First-principles data

Ba₂Cu₁₅Zn₂ (space group R-3m)
functional: r2SCAN
permittivity at 633 nm (ε1): -13
permittivity at 633 nm (ε2): 11

Nb₅Mo₄Co (space group P4/mmm)
functional: r2SCAN
permittivity at 633 nm (ε1): -4.1
permittivity at 633 nm (ε2): 25

LaYSc₆ (space group P-6m2)
functional: r2SCAN
permittivity at 633 nm (ε1): -0.74
permittivity at 633 nm (ε2): 21

La₃Pd₄Ga₄ (space group Immm)
functional: r2SCAN
permittivity at 633 nm (ε1): -4.6
permittivity at 633 nm (ε2): 9.5